Relaxed structures from a DFT study of C on O's site next to interstitial K in SiO2 (P3221)

They can include metastable forms and reference structures, such as a clean host or a free molecule. Learned potentials proposed many of the starting structures, and made any amorphous part.

A periodic cell (CKO95Si48, charge +1, net moment 2 μB), relaxed in r2SCAN:
145
Lattice="-12.2978 4.2601 0 -2.4596 -12.7802 0 7.3787 4.2601 10.8319" pbc="T T T"
Si -1.142 -1.998 0.008
Si -11.139 -2.177 0.206
O -4.599 -10.332 0.532
O -6.987 -6.057 0.547
O -2.183 -6.012 0.505
C -11.811 -6.029 0.637
O -4.552 -1.778 0.575
O -7.05 2.521 0.634
O -11.989 2.573 0.644
O -9.703 -1.95 0.876
O -9.263 -7.188 1.026
O -7.073 -2.212 1.091
O -9.526 1.79 1.133
O -4.586 1.768 1.137
O -4.573 -6.703 1.182
O -2.118 -2.513 1.191
O -2.138 -10.822 1.257
O -12.2 -2.716 1.336
Si -3.674 -10.747 1.784
Si -10.574 -6.707 1.798
Si -6.049 -6.492 1.794
Si -1.37 -6.437 1.815
Si -3.596 -2.264 1.787
Si -6.037 2.025 1.79
Si -10.971 2.07 1.792
Si -8.461 -2.156 1.876
O -1.651 0.627 2.435
O -6.535 -7.874 2.463
O -4.132 -3.632 2.457
O 0.795 -3.551 2.462
O -6.551 0.655 2.461
O -11.353 -7.879 2.578
O -2.095 -7.656 2.615
O -8.572 -3.574 2.626
O -1.203 -5.225 2.838
O -3.808 -9.611 2.937
O -10.168 -5.575 2.899
O -6.05 -5.34 2.929
O -3.547 -1.127 2.934
O 1.425 -1.049 2.936
O -5.955 3.144 2.95
K -0.189 -9.118 3.018
O -8.5 -0.988 2.984
Si -7.466 -8.521 3.615
Si -5.118 -4.205 3.603
Si -0.151 -4.244 3.563
Si -2.593 -0.01 3.594
Si -7.517 0.111 3.635
Si -9.967 4.325 3.647
Si -3.009 -8.459 3.709
Si -9.498 -4.321 3.677
O -10.7 -3.34 4.192
O -6.027 -3.018 4.205
O -8.418 1.303 4.241
O 1.362 1.257 4.191
O -8.406 -7.393 4.277
O -3.517 1.128 4.258
O -3.96 -7.406 4.431
O -1.041 -3.172 4.355
O 0.805 -5.085 4.553
O -1.66 -0.647 4.749
O -2.003 -9.173 4.797
O -4.269 -4.842 4.83
O -6.631 -0.54 4.82
O -4.101 3.618 4.787
O -8.698 -4.867 4.948
O -9.125 3.75 4.888
Si 1.351 -6.402 5.287
Si -6.092 -1.941 5.412
Si -3.625 2.224 5.436
Si -8.474 -6.367 5.518
Si -3.743 -6.204 5.505
Si -1.158 -2.006 5.457
Si 1.117 2.257 5.454
Si -8.512 2.368 5.451
O -2.18 -6.044 5.886
O -9.554 -1.82 6.016
O 2.585 2.605 6.043
O -4.629 -1.725 6.056
O 0.301 -1.734 6.087
O -2.199 2.469 6.148
O -7.056 2.632 6.083
O -7.086 -6.346 6.303
O 0.251 -6.917 6.353
O -7.243 6.001 6.468
O -7.08 -2.487 6.572
O -2.191 -2.484 6.608
O 2.805 -2.444 6.604
O 0.201 1.64 6.613
O -4.652 1.71 6.569
O -4.545 -6.64 6.83
Si -1.169 -6.569 7.041
Si -8.551 -2.289 7.198
Si -3.665 -2.271 7.231
Si 1.328 -2.263 7.216
Si -6.088 2.022 7.225
Si 3.631 2.024 7.156
Si -1.223 1.957 7.326
Si -6.023 -6.629 7.47
O -1.764 -7.914 7.695
O 0.894 -3.727 7.736
O -9.055 -3.678 7.842
O -4.246 -3.649 7.849
O 3.081 0.643 7.778
O -6.694 0.652 7.817
O -1.761 0.607 8.012
O -1.015 -5.455 8.201
O -3.896 4.742 8.178
O 3.765 -5.411 8.346
O 3.789 3.104 8.339
O -3.613 -1.196 8.44
O 1.315 -1.185 8.423
O -5.953 3.1 8.417
O -6.087 -5.433 8.549
O -1.065 3.093 8.459
Si -0.082 -4.325 8.87
Si 2.286 -8.555 8.991
Si -7.626 0.022 8.973
Si 2.222 0.021 8.999
Si -0.118 4.3 8.969
Si -5.123 -4.253 9.07
Si -2.684 -0.085 9.142
Si -5.028 4.169 9.185
O -0.979 -3.107 9.433
O 1.334 -7.409 9.603
O 3.713 -3.109 9.615
O -6.097 -3.127 9.707
O 1.304 1.169 9.662
O -5.958 5.378 9.703
O -1.037 5.438 9.65
O -3.65 0.996 9.852
O 0.953 3.755 10.048
O 0.77 -4.914 10.108
O -6.672 -0.575 10.142
O 3.207 -0.571 10.137
O -4.11 -4.825 10.198
O 5.658 3.608 10.169
O -1.75 -0.759 10.284
O -4.294 3.48 10.448
Si -1.032 -2.14 10.714
Si 1.297 -6.289 10.761
Si 3.704 -1.968 10.758
Si -6.12 -1.939 10.799
Si 1.359 2.364 10.755
Si -1.126 6.554 10.817

A periodic cell (CKO95Si48, net moment 1 μB), relaxed in r2SCAN:
145
Lattice="-12.2978 4.2601 0 -2.4596 -12.7802 0 7.3787 4.2601 10.8319" pbc="T T T"
Si -6.088 -2.004 -0.001
Si -3.704 -6.329 0.089
Si -1.15 -2.046 0.062
O -4.669 -10.507 0.41
O -7.111 -5.955 0.646
O -9.546 -1.796 0.64
O -7.067 2.498 0.586
O -12.102 -6.061 0.737
O -2.251 -6.1 0.737
O -4.627 -1.761 0.654
O -11.977 2.396 0.709
Si -1.315 0.949 0.812
O -2.246 -11.327 0.892
O -9.575 -6.661 1.134
O -12.028 -2.508 1.092
O -4.72 -6.88 1.244
O -2.184 -2.593 1.195
O -7.08 -2.53 1.164
O -9.484 1.74 1.17
O -4.632 1.839 1.18
Si -1.147 -6.556 1.827
Si -11.017 -6.517 1.844
Si -6.182 -6.496 1.837
Si -8.542 -2.296 1.804
Si -3.646 -2.305 1.819
Si -6.126 2 1.793
Si -10.925 1.957 1.853
O -1.743 0.548 2.319
O -4.203 -3.679 2.443
O -6.605 0.602 2.433
O -11.394 -7.959 2.45
O -6.778 -7.861 2.484
O -1.585 -7.945 2.523
O -9.058 -3.677 2.459
O -11.411 0.561 2.492
K -4.637 -9.357 2.737
O -10.957 -5.387 2.999
O -6.053 -5.423 3.025
O -1.046 -5.411 2.967
O -8.462 -1.174 2.964
O -3.572 -1.193 3
O 1.448 -1.162 2.986
O -6.137 3.109 2.97
Si -7.708 -8.52 3.649
Si -5.096 -4.28 3.644
Si -0.122 -4.261 3.618
Si -10.012 -4.247 3.64
Si -7.53 -0.031 3.608
Si -2.604 -0.027 3.559
Si -9.904 4.254 3.627
Si -2.09 -8.416 3.999
O -2.62 -9.922 4.068
O -1.06 -3.077 4.185
O -3.481 1.183 4.189
O 1.522 1.164 4.215
O -8.615 -7.395 4.326
O -3.303 -7.365 4.344
O -6.029 -3.148 4.299
O -10.886 -3.039 4.252
O -8.468 1.096 4.267
O -1.626 -0.581 4.709
O -4.239 3.591 4.732
O -9.095 -4.869 4.818
O -4.117 -4.888 4.771
O 0.748 -4.841 4.841
O -6.581 -0.638 4.768
O -8.989 3.601 4.786
O -0.938 -8.666 5.103
Si 1.238 2.415 5.25
Si -6.084 -2.014 5.446
Si -1.106 -1.963 5.358
Si -8.526 2.216 5.432
Si -3.68 2.226 5.422
Si -8.591 -6.249 5.479
Si -3.541 -6.224 5.465
Si 1.317 -6.218 5.45
O -7.077 -6.046 6.011
O -9.504 -1.685 6.045
O 0.346 -1.737 6.013
O -4.621 -1.776 6.076
O 2.719 2.25 6.077
O -7.073 2.449 6.085
O -2.283 2.588 6.106
O -2.121 -5.913 6.152
O -2.116 -2.451 6.517
O -4.671 1.639 6.544
O 0.258 1.927 6.486
O -4.604 -6.764 6.556
O -7.091 -2.502 6.614
O 2.769 -2.534 6.602
O 0.365 -6.678 6.67
O -7.057 6.052 6.698
Si -6.066 -6.508 7.186
Si -3.561 -2.26 7.196
Si -8.563 -2.249 7.226
Si 1.305 -2.247 7.209
Si -1.17 2.071 7.166
Si -1.115 -6.496 7.281
Si 3.715 1.929 7.251
Si -6.087 1.957 7.257
O 3.111 -7.875 7.822
O -3.997 -3.689 7.812
O 0.738 -3.618 7.845
O -1.669 0.653 7.783
O -1.665 -7.879 7.891
O -6.629 0.607 7.948
O -4.131 4.907 7.858
O 3.362 0.535 8.009
O -5.986 -5.353 8.315
O 3.806 -5.434 8.431
O -3.498 -1.146 8.367
O 1.364 -1.141 8.383
O -5.957 3.105 8.383
O -1.11 3.135 8.388
O 3.746 3.084 8.408
O -1.096 -5.392 8.47
Si -5.001 -4.244 8.948
Si 2.141 -8.47 8.986
Si -0.182 -4.198 9.033
Si -2.59 0.051 8.961
Si -5.057 4.281 9.022
Si -0.159 4.265 9.024
Si -7.579 -0.022 9.09
Si 2.307 -0.03 9.079
O 1.072 -7.344 9.515
O -5.878 -3.005 9.484
O -3.551 1.186 9.594
O -1.112 5.416 9.638
O 3.754 -3.16 9.733
O -1.112 -3.042 9.658
O 1.371 1.148 9.661
O -6.007 5.418 9.669
O -4.169 -4.871 10.183
O 0.768 -4.79 10.215
O -1.659 -0.523 10.155
O 0.751 3.645 10.213
O -4.117 3.678 10.192
O 3.116 -0.686 10.324
O -6.665 -0.636 10.273
C 5.675 3.889 10.424
Si 1.168 -6.265 10.712
Si -6.089 -2.056 10.774
Si -1.189 -1.913 10.811
Si -3.617 2.268 10.796
Si -1.163 6.524 10.804

A periodic cell (CKO95Si48, charge -1), relaxed in r2SCAN:
145
Lattice="-12.2978 4.2601 0 -2.4596 -12.7802 0 7.3787 4.2601 10.8319" pbc="T T T"
Si -6.076 -2.022 0.001
Si -1.181 -1.969 0.032
Si -3.7 -6.337 0.069
O -4.661 -10.492 0.394
O -9.554 -1.784 0.638
O -7.071 2.506 0.599
O -2.248 -6.121 0.721
O -12.105 -6.048 0.729
O -7.117 -5.96 0.66
O -4.627 -1.814 0.663
O -11.982 2.375 0.697
Si -1.326 0.908 0.759
O -2.259 -11.285 0.919
O -9.583 -6.669 1.137
O -12.028 -2.516 1.091
O -7.093 -2.545 1.149
O -4.715 -6.883 1.227
O -2.141 -2.675 1.186
O -9.487 1.745 1.187
O -4.629 1.816 1.15
Si -1.15 -6.563 1.821
Si -11.032 -6.515 1.837
Si -6.168 -6.499 1.837
Si -8.547 -2.295 1.794
Si -3.584 -2.318 1.795
Si -10.948 1.96 1.842
Si -6.106 1.991 1.78
O -1.692 0.627 2.345
O -11.413 -7.955 2.446
O -9.071 -3.674 2.447
O -6.601 0.599 2.427
O -6.75 -7.863 2.494
O -1.585 -7.948 2.525
O -4.163 -3.673 2.467
O -11.404 0.558 2.5
K -4.602 -9.398 2.698
O -10.962 -5.388 2.996
O -6.028 -5.418 3.016
O -1.052 -5.416 2.957
O -8.455 -1.177 2.957
O -3.516 -1.183 2.959
O 1.43 -1.163 2.986
O -6.102 3.097 2.965
Si -2.563 -0.009 3.527
Si -10.012 -4.251 3.636
Si -5.076 -4.272 3.643
Si -0.13 -4.262 3.607
Si -7.524 -0.034 3.601
Si -9.922 4.252 3.622
Si -7.682 -8.53 3.651
Si -2.085 -8.41 4.007
O -2.614 -9.913 4.099
O -1.071 -3.085 4.185
O -3.476 1.164 4.198
O 1.523 1.165 4.232
O -8.598 -7.411 4.327
O -3.297 -7.354 4.342
O -6.024 -3.149 4.292
O -10.876 -3.044 4.26
O -8.46 1.092 4.264
O -1.612 -0.578 4.703
O -4.214 3.585 4.735
O -9.078 -4.884 4.792
O -4.124 -4.888 4.793
O 0.735 -4.847 4.831
O -6.577 -0.642 4.762
O -8.994 3.594 4.771
O -0.928 -8.652 5.107
Si -1.112 -1.964 5.349
Si 1.248 2.424 5.262
Si -6.095 -2.022 5.446
Si -8.526 2.215 5.424
Si -3.668 2.212 5.422
Si -8.586 -6.258 5.476
Si -3.544 -6.227 5.475
Si 1.319 -6.213 5.45
O -7.072 -6.053 6.009
O 0.341 -1.753 6.013
O -9.504 -1.652 6.031
O -4.636 -1.784 6.089
O 2.729 2.266 6.08
O -7.074 2.456 6.079
O -2.276 2.57 6.12
O -2.129 -5.916 6.168
O -2.125 -2.446 6.51
O -4.672 1.644 6.543
O 0.273 1.936 6.505
O -4.607 -6.787 6.554
O -7.112 -2.514 6.597
O 2.769 -2.537 6.592
O 0.358 -6.666 6.661
O -7.059 6.047 6.685
Si -6.067 -6.515 7.19
Si -8.589 -2.269 7.217
Si -3.564 -2.26 7.2
Si 1.306 -2.256 7.206
Si -1.158 2.07 7.18
Si -1.11 -6.493 7.292
Si -6.089 1.965 7.255
Si 3.723 1.956 7.266
O 3.048 -7.881 7.756
O -3.987 -3.684 7.83
O -1.646 0.651 7.803
O -1.664 -7.874 7.903
O 0.746 -3.622 7.856
O -6.635 0.612 7.933
O -4.133 4.904 7.865
O 3.357 0.542 7.993
O -5.967 -5.352 8.303
O 3.811 -5.445 8.416
O -3.492 -1.137 8.362
O 1.369 -1.142 8.373
O -5.962 3.111 8.38
O -1.104 3.138 8.399
O 3.757 3.089 8.42
O -1.1 -5.381 8.473
Si 2.189 -8.48 9.043
Si -5.005 -4.241 8.959
Si -0.176 -4.201 9.047
Si -2.585 0.053 8.969
Si -5.081 4.304 9.032
Si -0.148 4.263 9.04
Si -7.58 -0.033 9.076
Si 2.312 -0.028 9.066
O 1.085 -7.296 9.447
O -5.868 -2.996 9.491
O -3.546 1.192 9.591
O 3.75 -3.166 9.712
O -1.108 -3.033 9.655
O 1.362 1.135 9.655
O -6.024 5.437 9.657
O -1.103 5.406 9.662
O -4.17 -4.876 10.189
O 0.755 -4.784 10.238
O -1.667 -0.524 10.171
O 0.764 3.633 10.22
O -4.136 3.679 10.192
O 3.12 -0.693 10.308
O -6.653 -0.627 10.255
C 5.659 3.905 10.436
Si 1.19 -6.28 10.686
Si -6.111 -2.057 10.785
Si -1.192 -1.918 10.82
Si -3.625 2.277 10.793
Si -1.167 6.524 10.821
